HSE06 run on tetragonal ordered LaAg2In0.5Ga1.5 [#115], neutral V_Ga (4-fold site), 30-atom supercell finished: density of states N(E) averaged over approximately E_F ± 0.4 eV = 0.517 states/eV per atom